RPBE//rev-vdW-DF2 gives the step with initial state cyclo[CCCHCHCCHCHCH]* and final state CCHCHCHCCHCHC* on Rh (111) (remark: not checked against measurements) a surface reaction energy ΔE, each adsorbate in its own cell of -0.53 eV.

rev-vdW-DF2 gives the reaction HBr* + O* → OH* + Br* on Mo(110) (remark: not checked against measurements) a surface reaction energy ΔE, each adsorbate in its own cell of -1.44 eV.

HSE06-D3(BJ)//r2SCAN+rVV10 predicts that the reaction [C2H3O2]* + Mo(C6H6)2 → [C2H3O2]Mo(C6H6)* + C6H6 at a full inhibitor layer of acetic acid (bound by AcOH + OH* → C2H3O2* + H2O; 3.4 per nm²) on amorphous SiO2 surface bearing 4.1 OH groups per nm² (supercell area of 1.45 nm²) (remark: not checked against measurements; a structure isn't fully relaxed; one patch of a glass that a learned potential made; the slab has a lower form) has a ΔE_rxn (separated reactants → separated products) of 1.57 eV.

r2SCAN+rVV10//rev-vdW-DF2 gives on Ru(10-11), the step Ru(CH3C(CH)C(CH2)CH3)(a) → Ru(a) + CH3C(CH)C(CH2)CH3(a) (remark: this method puts whole depositions too far uphill) a surface reaction energy ΔE, each adsorbate in its own cell of -0.31 eV.

optB88-vdW//rev-vdW-DF2 predicts that NH3* + O* → NH2* + OH* on Ir(111) predosed to 7.8 O per nm² (A = 1.03 nm²) (remark: not checked against measurements) has a surface reaction energy ΔE, each adsorbate in its own cell of 0.77 eV.

r2SCAN+rVV10 gives the reaction Hf(OtBu)4 → Hf(OtBu)3* + OtBu* (Hf(OtBu)4 = tetrakis(tert-butoxo)hafnium) at a full inhibitor layer of butanal (bound by butanal → C4H7O* + ½ H2; 4.0 per nm²), less one molecule per cell, on bare tungsten(110) (supercell area of 1.48 nm²) (remark: not checked against measurements) a ΔE_r for forming the adsorbed products from the non-interacting reactants of 0.01 eV.

rev-vdW-DF2//r2SCAN+rVV10 gives the reaction aniline → C6H6N* + H* (by C-H scission) on bare copper(111) (supercell area of 0.88 nm²) (remark: not checked against measurements) a ΔE_r for forming the adsorbed products from the non-interacting reactants of -0.03 eV.

RPBE//r2SCAN+rVV10 gives the reaction N2(g) → N2* (addition to dangling bonds; one N atom bonds to each site) at an atom of a step's edge and the lower terrace's nearest (bare C and bare Si) on 4H-SiC(0001) with bilayer-height steps and H termination away from the reaction site (surface supercell of 2.62 nm²) (remark: not checked against measurements) a reaction energy ΔE, separated reactants → product of 0.07 eV.

RPBE//r2SCAN+rVV10 predicts that the etch step (*Si)2SiH2 + H(g) → (*Si)SiH3 + *Si• (H• breaking the Si-Si back bond; once the site has reacted with 1 H2) on Si(100)-(2×1), with one H on each dimer atom (1.18 nm² cell) (remark: not checked against measurements) has a ΔE_rxn (separated reactants → product) of -0.95 eV.

rev-vdW-DF2//r2SCAN+rVV10 gives the reaction O-H* + EtI → O-C2H5* + HI (EtI = iodoethane) on amorphous Al2O3 surface bearing 7.2 OH groups per nm² (supercell area of 1.11 nm²) (remark: not checked against measurements; one patch of a glass that a learned potential made; other bonds change too; the slab has a lower form) a ΔE_r for forming the adsorbed products from the non-interacting reactants of 0.21 eV, a ΔE_rxn (separated reactants → separated products) of 0.38 eV and an energy of desorption of the volatile product of 0.17 eV.

r2SCAN+rVV10 gives the reaction HfI4 → HfI3* + I* on bare (100) face of TiN (supercell area of 1.16 nm²) (remark: not checked against measurements) a ΔE_r for forming the adsorbed products from the non-interacting reactants of -2.94 eV.